Simulation summary

Calculations on Br atom loss from gaseous AlClBr$_2$ to form AlClBr with r2SCAN-D4//ωB97X-D3(BJ) (remark: not checked against measurements) yield a bond dissociation energy at 0 K of 4.16 eV. Calculations on gaseous SnH3(NCO) (name: trihydrido(isocyanato)tin) with ωB97M-V//ωB97X-D3(BJ) yield a Sn 5p share of the extra electron's orbital in the relaxed anion of 49 %, a Sn 5s share of the extra electron's orbital in the relaxed anion of 18 %, a H 1s share of the extra electron's orbital in the relaxed anion of 15 %, a N 2p share of the extra electron's orbital in the relaxed anion of 7 % and a root-mean-square radius of the extra electron's orbital in the relaxed anion of 2.1 Å. With harmonic transition-state theory on optB88-vdW//rev-vdW-DF2, we obtain for the reaction Al(hfac)(CH3)2* → Al(CH3)2* + hfac* on Al-terminated θ-CuAl2(001) (hfac: hexafluoroacetylacetonate) (remark: the same calculation in rev-vdW-DF2 missed its lab check on barriers) a log10 of the forward rate constant in s⁻¹ (200 °C) of 4.3, a log10 of the forward rate constant in s⁻¹ (300 °C) of 5.8, a log10 of the forward rate constant in s⁻¹ (400 °C) of 6.9 and a log10 of the reaction probability per collision from the gas (300 °C) of 0.0. With r2SCAN + one-dimensional multiphonon theory with HSE06 coupling, we obtain for a P substitutional on Si neighboring a H interstitial in β-silicon nitride (net magnetization 0 μB (q = +2), 1 μB (q = +1), metastable geometry for q = +1) (remark: one charge is never the lowest (negative U); the pair isn't bound at some charges; such values missed their lab check badly, and real capture can be far faster) a direct multiphonon capture cross-section at 300 K (hole capture at charge +1) of 6.3e-23 cm².